DFT results

(110)-oriented MgRuCoGe surface (#216), 14.6 Å slab / r2SCAN meta-GGA / work function 4.24 eV